First-principles data

HSE06 gives Cs8In2O7 (P21/c) a computed band-gap energy of 3.39 eV.

HSE06 gives Cs₄Y₂O₆ (C2/m) a computed band-gap energy of 4.04 eV.